Calculated properties

- NZr$_{2}$(001) slab [P4$_{2}$/mnm], 4.9 Å thick layer: DFT-r2SCAN γ$_{surf}$ 2.30 J/m2
- IrO$_{2}$ [P4$_{2}$/mnm], O$_\text{i}^{0}$, 24-site supercell, μ_Ir at the Ir-rich limit: PET-OMAD-S (machine-learned potential) defect formation energy 4.62 eV
- CdNa$_{2}$Si(110) slab [F$\bar{4}$3m], 7.4 Å thick layer: DFT-PBEsol (remark: doubtful) DOS within ~0.2 eV of E$_{F}$ 0.275 states/eV per atom
- Sn4SiGeN8 [Pm], Al substituting for Sn (site 3 of 4), 12.5% Al: DFT-PBE cell parameter a 8.457 Å, b 3.270 Å, length of lattice vector c 8.545 Å, mean dopant–neighbour distance over the 4 closest atoms 1.891 Å, ΔV/V (per-atom volumes) -2.405 %